Calculated properties

LiAlSi (space group F-43m), neutral Al vacancy, 48-atom cell, from the pure elements by r²SCAN -> energy of formation 3.0 eV
CuMgP (space group F-43m, no. 216), neutral phosphorus monovacancy (V(P)), 24-atom cell, chemical potentials of the pure elements by MACE-MPA-0 (machine-learned potential) -> energy of formation 1.3 eV
Zn5Mg3Se4Te4 (space group Pm, no. 6), neutral tellurium monovacancy (V(Te)) (site 1 of 4), 32-atom cell, chemical potentials of the pure elements by PET-OMAD-S (machine-learned potential) -> energy of formation 2.8 eV
AgIrRu6 (space group P4/mmm, no. 123), neutral silver monovacancy (V(Ag)), 32-atom cell, chemical potentials of the pure elements by r2SCAN+rVV10 -> energy of formation 1.5 eV
TaHf3Se8, neutral selenium monovacancy (V(Se)) (site 4 of 4) in a sheet, 36-atom cell, chemical potentials of the pure elements by HSE (remark: doubtful: it includes the strain energy of another functional's geometry) -> energy of formation 2.7 eV
In2BPAs2 (space group Imm2), neutral B vacancy, 30-atom cell, from the pure elements by LDA -> energy of formation -0.8 eV
Pb3Zn2S5 (space group C2/m), neutral Pb-on-Zn antisite, 30-atom cell, from the pure elements by HSE (remark: doubtful: it includes the strain energy of another functional's geometry) -> energy of formation 0.3 eV
ZrCs2O3 (space group Cmcm, no. 63), neutral oxygen monovacancy (V(O)) (6-fold site), 36-atom cell, chemical potentials of the pure elements by vdW-DF2 (remark: doubtful: it includes the strain energy of another functional's geometry) -> energy of formation 6.8 eV
BaAuAgGe2 (space group I-4m2), neutral Au interstitial, 25-atom cell, from the pure elements by MACE-MPA-0 (machine-learned potential) -> energy of formation 1.5 eV
Zn4Hg2SeTe5 (space group P3m1, no. 156), neutral antisite zinc on the mercury sublattice (Zn(Hg)) (next to 3 Se and 1 Te), 48-atom cell, chemical potentials of the pure elements by SevenNet-0 (machine-learned potential) -> energy of formation -0.7 eV
Pt2IrTi (space group P4/mmm, no. 123), neutral iridium monovacancy (V(Ir)), 32-atom cell, chemical potentials of the pure elements by r2SCAN+SOC -> energy of formation 1.6 eV
GaHf4N2 (space group P2_1/m, no. 11), neutral gallium monovacancy (V(Ga)), 28-atom cell, chemical potentials of the pure elements by GGA-PBEsol (remark: doubtful: it relaxed to a cell whose proportions differ from the given one's by over 8%) -> energy of formation 2.0 eV
TaTi4Ge3 (space group I4/mcm, no. 140), neutral titanium monovacancy (V(Ti)), 32-atom cell, chemical potentials of the pure elements by GGA-PBEsol -> energy of formation 2.7 eV
Pd6ScLa (space group P4/mmm, no. 123), neutral palladium monovacancy (V(Pd)) (next to 8 Pd and 4 Sc), 32-atom cell, chemical potentials of the pure elements by HSE (remark: doubtful: it includes the strain energy of another functional's geometry) -> energy of formation 2.1 eV
ZnAg5Mg (space group P4/mmm, no. 123), neutral magnesium self-interstitial (Mg(i)), 28-atom cell, chemical potentials of the pure elements by r²SCAN -> energy of formation -0.7 eV
Cd3Mg2Se2Te3 (space group Imm2, no. 44), neutral cadmium monovacancy (V(Cd)) (site 1 of 3), 30-atom cell, chemical potentials of the pure elements by r2SCAN+D3(BJ) (remark: doubtful: it includes the strain energy of another functional's geometry) -> energy of formation 3.5 eV